Simulation summary

Formula; System; Theory; Strain-induced change in total energy [meV per atom]; Uniaxial stress (tension positive) [N/m]
GeSnS2Se2; sheet, -1.2% uniaxial strain along a shortest lattice vector; GGA-PBEsol; 1.346; -0.889